a free-standing (111) film of 5 cation layers cut from cubic (Fm-3m) ZrO2, at -3% biaxial strain, bare, held to its symmetry | r2SCAN+rVV10 (remark: not checked against measurements; keeps its phase only while its symmetry is held) | surface energy σ (mean of both faces, relative to the equally strained crystal) 1.00 J/m2 | total energy minus that of the strain-free bulk P21/c structure 461.4 meV per cation | ΔE above the lowest-energy configuration found for the same film 28 meV per cation | absolute difference in E_vac between the top and bottom surfaces 0.00 eV
freestanding HfO₂ membrane with (001) faces and 6 cation layers, derived from the monoclinic P21/c polymorph, 1 O replaced by 2 F apiece on each surface per 26 Å² cell | HSE06 on r2SCAN+rVV10 geometries (remark: not checked against measurements) | surface energy σ (mean of both faces, relative to the crystal and free HF and H2O at 0 K) -0.02 J/m2 | energy above the monoclinic bulk (space group P21/c), with HF and H₂O referenced to the free molecules at 0 K -4.8 meV per cation | ΔE_rxn per O exchanged for 2 F (clean-slab reference, HF consumed, H₂O formed, negative if favored) -2.681 eV | absolute difference in E_vac between the top and bottom surfaces 0.00 eV | ionisation energy minus that of the adsorbate-free film (taken from the bulk valence band edge, mean of both sides) -0.06 eV
unsupported (111) nanosheet comprising 5 cationic layers of orthorhombic Pca21-Hf₀.₅Zr₀.₅O₂, polar axis c, Hf and Zr in alternate planes, at -1.5% biaxial strain, with 1 × (OH⁻ added on the positive face and H⁺ added on the negative face) per 44 Å² cell | PBEsol on r2SCAN+rVV10 geometries (remark: not checked against measurements) | surface energy σ (mean of both faces, relative to the equally strained crystal and free H2O at 0 K) 0.87 J/m2 | energy relative to the bulk monoclinic (P21/c) phase without strain and free H2O at 0 K 310.6 meV per cation | relative energy of the identically strained bulk counterpart (unstrained monoclinic P21/c bulk taken as zero) 70.5 meV per cation | reaction energy relative to the bare film per pair of charges added to the surfaces, with uptake of H₂O (negative if favorable) -2.333 eV